Simulation summary

| Compound | Symmetry | Case | Functional | Remark | Result |
|---|---|---|---|---|---|
| Cl substituting for one Co atom at a depth of 4.1 Å in Al/Co-terminated CoAl(110) | - | - | rev-vdW-DF2 | - | perpendicular height of chlorine measured from the outermost atoms of the clean surface -3.72 Å; distance of Cl from the ideal lattice position 0.58 Å; nearest-neighbor Cl–Al distance 2.32 Å; nearest-neighbor Cl–Co distance 2.38 Å; Bader charge of the chlorine atom -1.14 e; maximum atomic displacement d_max in the host 0.40 Å |
| O3 adsorbed on the clean MgO(100) surface | - | associative (non-dissociative) adsorption at 0.71 nm⁻² | r2SCAN+rVV10 | the gap nearly closes, so it's sensitive to the cell and method | adsorption energy, negative when adsorption is favourable -0.92 eV |
| the gas-phase dissociative ionization e⁻ + Ta(NMe2) → Ta⁺ + NMe2 + 2 e⁻ | - | - | PBE0-D3(BJ)//ωB97X-D3(BJ) | not checked against measurements; an atom's spin-orbit lowering may be too small | thermodynamic threshold energy at 0 K 10.97 eV |
| gas-phase dissociative electron attachment e⁻ + Zr(MeCp)2Me(OMe) → Zr(MeCp)2(OMe) + CH3⁻ | - | - | ωB97M-V//ωB97X-D3(BJ) | not checked against measurements | thermodynamic threshold energy at 0 K 2.49 eV |
| alpha-Al2O3 | R-3c | vacancy of O next to interstitial H, charge 0, spin 1/2, about C1 symmetry, nucleus: O with 4 Al at 1.85 to 1.96 Å, 1.87 Å from the atom with the most spin | DD-PBE0 on HSE06 geometries | this charge is never the stable one | isotropic ¹⁷O HFCC -42.0 MHz; uniaxial hyperfine constant b of the oxygen-17 nucleus (A∥ = a + 2b) -3.77 MHz; ¹⁷O nuclear quadrupole coupling e²Qq/h 2.34 MHz; spin density integrated over the atom's Voronoi cell 0.029 electrons |
| bilayer of MoSSe (S-Mo-Se from the bottom) in AbA AbA stacking | - | site order: bottom to top, uppercase = anion | rev-vdW-DF2 | not checked against measurements | electrostatic potential step Δφ across the slab (vacuum above minus below) 1420.2 mV |
| decomposition of surface-bound CHNH to surface-bound CH and NH on silicon-terminated Mo5Si3(110) | - | - | harmonic transition-state theory on optB88-vdW//rev-vdW-DF2 | the same calculation in rev-vdW-DF2 missed its lab check on barriers | log10 of the rate constant of the forward reaction in s⁻¹ at 200 °C 3.2; log10 of the rate constant of the forward reaction in s⁻¹ at 300 °C 5.0; log10 of the rate constant of the forward reaction in s⁻¹ at 400 °C 6.3; log10 kb (s⁻¹ per site, unit coverages) at 300 °C -3.3 |
| elementary step CH3OH* → CH3* + OH* on RhAl(110) with mixed Al/Rh termination | - | - | harmonic transition-state theory on optB88-vdW//rev-vdW-DF2 | the same calculation in rev-vdW-DF2 missed its lab check on barriers | log10 of the rate constant of the forward reaction in s⁻¹ at 200 °C -0.5; log10 of the rate constant of the forward reaction in s⁻¹ at 300 °C 1.9; log10 of the rate constant of the forward reaction in s⁻¹ at 400 °C 3.7; log10 kb (s⁻¹ per site, unit coverages) at 300 °C -3.5; log10 of the reactive sticking probability at 300 °C -7.9 |
| amorphous In-Ga-Zn oxide (In:Ga:Zn = 4:1:1) | - | In atom (bonded to 6 O; 3.64 Å from the defect) at interstitial H (charge -1; as a hydroxyl; nearest metals Ga at 2.3 Å, In at 2.4 Å, In at 2.6 Å, Zn at 2.7 Å and In at 2.7 Å) | r2SCAN | not checked against measurements; a learned potential made the glass; metals trap two of the electrons, and in HSE06 such forms are almost never as stable as charge +1; without the cell's charged background, about 0.2 eV higher per unit of positive charge; with the core hole its sign may differ | initial-state chemical shift of the In 1s binding energy from its mean in the defect-free film -0.01 eV; In 1s BE shift (initial state only, same atom, defective minus pristine) 0.07 eV |
| Si4O5N2 on Si(001) | - | O atom (bonded to 3 Si at 1.74 to 1.80 Å; 0.1 Å from the defect's centre; 3.0 Å into the amorphous Si4O5N2 from the interface) at an N vacancy (charge +1; 3.0 Å into the amorphous Si4O5N2 from the interface) in a stack | r2SCAN ΔSCF on HSE06 geometries | atoms' shifts narrowly missed their lab check; one small model of the interface; atoms move off their sites | O 1s core-level shift with respect to the mean binding energy in the interior of a-Si4O5N2 without the defect 2.18 eV |
| hydroxyl-covered monoclinic HfO2(-111) with OH densities of 2.3 nm⁻² (terminal) and 2.3 nm⁻² (bridging) | - | surface O atom (bonded to Hf, and to Hf of the adsorbate; level with the adsorbate-free surface's top heavy atom) beside the adsorbed product of the step O-H* + (O)2Hf(NEtMe)2* → (O)3Hf(NEtMe)* + HNEtMe (earlier: Hf(NEtMe)4 binds at O-H and loses NEtMe as HNEtMe, then the grafted group loses NEtMe as HNEtMe to another O-H), areal coverage of 0.76 per square nanometer | PBEsol ΔSCF on r2SCAN+rVV10 geometries | its lab check passed, but had no case like this; the product may have lower forms | binding energy Eb of the oxygen 1s level with respect to the vacuum level of the surface without adsorbates (calibrated to one measured line) 534.94 eV; O 1s core-level shift with respect to the substrate line -0.40 eV |
| breaking of the silicon–oxygen bond of Si(OSiH3)(OH)2-OSiH3, a cluster mimicking SiO2, by the F⁻ anion with the NH4⁺ cation in water | - | reactants plus 3 explicit H2O, preformed etchant complex conc. 1 M, associative mechanism | ωB97M-V/SMD//B3LYP-D4 | this method missed its lab check | ΔE‡_elec(gas) contribution to ΔG‡ (25 °C) -49.8 kJ/mol; continuum solvation contribution to the Gibbs energy of activation at 25 °C 34.7 kJ/mol; zero-point correction to the Gibbs free energy barrier at 25 °C 15.7 kJ/mol; thermal enthalpy contribution to the Gibbs free energy of activation at 25 °C -5.2 kJ/mol; entropic component of the activation free energy (−TΔS, 25 °C) 69.0 kJ/mol |
| quartz (silica) | P3221 | P at the O position, charge -1, atom: P with 2 Si at 2.09 to 2.10 Å, part of the defect | HSE06 ΔSCF on r2SCAN geometries | such values missed their lab check, which had only other elements | P 2p core-level shift with respect to P_Si in the +1 charge state -10.83 eV |
| O-site vacancy in a low-density amorphous InGaZnO4 model (5.53 g/cm³) | - | 168-atom model no. 4 | HSE06 + transition-state theory with r2SCAN prefactors | a learned potential made the glass; not checked against measurements; corrected for the glass's own relaxation | base-10 logarithm of the defect diffusivity in cm²/s at 100 °C in the +2 charge state -18.4; base-10 logarithm of the defect diffusivity in cm²/s at 200 °C in the +2 charge state -14.7; base-10 logarithm of the defect diffusivity in cm²/s at 300 °C in the +2 charge state -12.2; base-10 logarithm of the defect diffusivity in cm²/s at 400 °C in the +2 charge state -10.5 |
| C guest atom in an interstitial hole of the asymmetric 22° (10 -9 -1 7)/(5 -11 6 7) grain boundary of A3 (hcp) Ru | - | rank 63 among 101 sites, lowest MLIP energy first, solute density 0.84 nm⁻² | r2SCAN + Landauer transport | this method missed its lab check on pure metals' clean boundaries | change in specific resistance relative to the clean grain boundary -0.001 fΩ m²; RA 0.662 fΩ m²; mean reflection coefficient for electrons arriving from the (10 -9 -1 7) grain 50.7 %; mean reflection coefficient for electrons arriving from the (5 -11 6 7) grain 51.8 %; conductance per area from the Landauer formula 0.7747 ×10¹⁵ S/m² |
| adsorbate-free Cu(111) surface | - | ordered monolayer of the thiol C10H5F17S (R-SH → RS* + ½ H2, R = 1H,1H,2H,2H-perfluorodecyl), 3.64 molecules/nm², 2 per cell | optB88-vdW on rev-vdW-DF2 geometries | not checked against measurements; without the metal adatoms that real thiolates bind | per-molecule reaction energy ΔEr (from the uncoated surface and gaseous reactant, ΔEr < 0 favorable) -2.25 eV |
| Li3Ga2 | R-3m | r2SCAN lattice parameters and atomic positions | HSE06 + Boltzmann transport with a constant mean free path | not checked against measurements | orbital contribution to the transverse MR ratio (3-axis avg., B·λ = 100 T·nm) 0.93 %; orbital contribution to the transverse MR ratio (3-axis avg., B·λ = 1000 T·nm) 18 %; ordinary (orbital) longitudinal magnetoresistance averaged over three axes at a field–mean-free-path product of 100 T nm 0.36 %; ordinary (orbital) longitudinal magnetoresistance averaged over three axes at a field–mean-free-path product of 1000 T nm 13 % |
| amorphous In-Zn oxide (In:Zn = 1:1) | - | O atom (bonded to 4 In at 2.11 to 2.27 Å), defect-free, quenched sample 4 | LAK on r2SCAN geometries | such values missed their lab check; a learned potential made the glass | ¹⁷O QCC (C_Q) 0.94 MHz |
| MoSi2-type Au2Al | - | r2SCAN lattice parameters and atomic positions | LAK + Boltzmann transport with a constant mean free path | the same calculation in r2SCAN missed its lab check; the lattice has imaginary phonons at 295 K in one or more functionals | 295 K Hall concentration (unsigned, from the mean Hall coefficient) 3.71 ×10²² cm⁻³; 295 K Hall mobility per nm of MFP 1.52 cm²/(V s) |
| wurtzite ZnO with Mg on 16.7% of the cation sites | - | (0001) film at +2% biaxial strain, one quasi-random Zn40Mg8O48 cell, single domain | r2SCAN+rVV10 | not checked against measurements | C11 203 GPa; C12 120 GPa; C13 108 GPa; C33 165 GPa; C44 45 GPa |
| H2* → 2 H* on O-precovered Rh(111) (9.9 O/nm²) | - | 1.01 nm² of surface per periodic cell | harmonic transition-state theory on rev-vdW-DF2 | this method missed its lab check on clean surfaces' barriers; the layer rearranges into a higher form than its reference, and a lower one may exist; the search may have missed a lower arrangement of the layer; getting through the layer probably has a higher barrier | log10 of the rate constant of the forward reaction in s⁻¹ at 200 °C 6.4; log10 of the rate constant of the forward reaction in s⁻¹ at 300 °C 7.0; log10 of the rate constant of the forward reaction in s⁻¹ at 400 °C 7.5; log10 kb (s⁻¹ per site, unit coverages) at 300 °C 9.8; log10(reaction probability per collision from the gas) at 300 °C, site blocking by the layer ignored -4.8 |
| baddeleyite (zirconia) | - | interstitial Fe | DD-RSH-CAM | - | d_min(Fe–O), q = +4 1.78 Å; d_min(Fe–O), q = +3 1.82 Å; d_min(Fe–O), q = +2 1.96 Å; d_min(Fe–O), q = +1 1.97 Å; d_min(Fe–O), q = 0 1.96 Å; d_min(Fe–O), q = -2 1.97 Å |
| slab of Mo(110) with preadsorbed O (0.50 ML, 2×1 pattern, threefold hollow positions) and 14.3 Cl atoms subsequently adsorbed per nm² | - | removal of one surface atom as MoCl2(g), simulation cell with a 1.12 nm² cross-section parallel to the surface | r2SCAN+rVV10 | not checked against measurements; a rebuilt layer, which a real surface needn't reach; an upper bound | E_rem, lowest value among the sites found, any ligands sourced from the surface 3.27 eV |
| GaAs | F-43m | interstitial He at the antiphase boundary on (110), after sliding sideways from the ideal structure, charge 0, relative to its lowest site in the bulk | HSE06 on r2SCAN geometries (VASP) | not checked against measurements | site energy at 1.0 Å from the fault center with 3 Ga and 1 As neighbors 0.009 eV; E_seg (3.0 Å from the fault midplane, coordinated by 4 Ga) -0.005 eV |
| AlH3(NMe3) adsorbed on bare NiAl(110) | - | associative (non-dissociative) adsorption at 1.08 nm⁻² | rev-vdW-DF2 | the same calculation in r2SCAN+rVV10 missed its lab check | adsorption energy, negative when adsorption is favourable -1.94 eV |
| the gas-phase dissociation SbI3 → SbI2 + I | - | - | ωB97M-V//ωB97X-D3(BJ) | not checked against measurements | bond dissociation energy at 0 K 1.92 eV |
| amorphous In-Ga-Zn oxide (In:Ga:Zn = 1:1:4) | - | Zn atom (bonded to 4 O; 2.58 Å from the defect) at interstitial H (charge -1; as a hydroxyl; nearest metals Ga at 2.4 Å, Zn at 2.5 Å, Zn at 2.6 Å, Ga at 2.8 Å and Ga at 3.0 Å) | r2SCAN | not checked against measurements; a learned potential made the glass; it may ionize in a larger cell; metals trap two of the electrons, and in HSE06 such forms are almost never as stable as charge +1; without the cell's charged background, about 0.2 eV higher per unit of positive charge; with the core hole its sign may differ | initial-state chemical shift of the Zn 1s binding energy from its mean in the defect-free film 0.25 eV; Zn 1s BE shift (initial state only, same atom, defective minus pristine) 0.10 eV |
| amorphous In-Ga-Zn-O (In:Ga:Zn = 1:3:6) | - | O atom (bonded to 1 In and 3 Zn; 3.43 Å from the defect) at an O vacancy (charge +2; the missing O was bonded to 4 Zn; nearest metals Zn at 2.2 Å, Zn at 2.3 Å, Zn at 2.5 Å, Zn at 2.6 Å and Zn at 2.7 Å) | r2SCAN | such values missed their lab check; a learned potential made the glass | ¹⁷O QCC (C_Q) -3.39 MHz; η (EFG) 0.09 |
| gas-phase reaction TiCp2(OtBu)2 → TiCp2(OtBu) + OtBu | - | - | a collision-limit estimate on ωB97M-V//PBE0-D3(BJ) | not checked against measurements | log10 of the upper limit to the high-pressure-limit rate constant (s⁻¹) at 200 °C -6.9; log10 of the upper limit to the high-pressure-limit rate constant (s⁻¹) at 300 °C -2.1; log10 of the upper limit to the high-pressure-limit rate constant (s⁻¹) at 400 °C 1.2 |
| second transition state in the aqueous cleavage of the Si-O bond of Si(OCH3)2(CH2OC(O)(CH2CH2CH3))-OCH3 by OH⁻ | - | 3 further explicit waters, etchant at 1 mol/L, associative path; at this point: Si-O breaks and H transfer | ωB97M-V/SMD//B3LYP-D4 | - | Wiberg bond order between the central Si and the leaving O 0.15; IAO net charge q(Si) of the central atom 1.76 e; IAO partial charge of the leaving oxygen atom -0.73 e |
| HNEt2 adsorbed on bare cubic TaN(100), distorted | - | associative (non-dissociative) adsorption at 0.65 nm⁻² | rev-vdW-DF2 | the same calculation in r2SCAN+rVV10 missed its lab check; the thin slab distorts; the surface is metastable, as it has a lower form | adsorption energy, negative when adsorption is favourable -1.42 eV |
| thermal ALD of RuSi using [RuCl2(CO)3]2 followed by SiH2I2 on Ru/Si-terminated CsCl-type RuSi(110) | - | doses: 10 Pa for 2 s then 100 Pa for 10 s, with 5 s purges | a mean-field microkinetic model on r2SCAN+rVV10//rev-vdW-DF2 (worse than guessing on published processes) | this model missed its lab check; growth from the precursor alone may be false; the model has no sink for the precursor's carbon, so any that stays limits growth; some by-products' volatility is assumed; self-limited growth, off the film's composition; the amount may depend on the film's assumed reach | net Ru growth per cycle at 300 °C 14 atoms/nm²; net Si growth per cycle at 300 °C 22 atoms/nm² |